Computed values

| formula | system | theory | remark | IR band intensity per simulation cell (sum over both field directions parallel to the surface) [km/mol] |
|---|---|---|---|---|
| amorphous SiO2 with 4.1 OH per nm² | band of the bend of OH bonded to Si (mixed with the motion of the slab's own bonds; the higher in wavenumber of 2 such; one mode per cell) at the reacting site before the step O-H* + SiHCl3 → O-SiHCl2* + HCl, 1.5 nm² cell | DFT (PBEsol) | not checked against measurements; one small patch, and a learned potential made the glass; less sure, as it couples to atoms that were held; rough, from few k-points | 280 |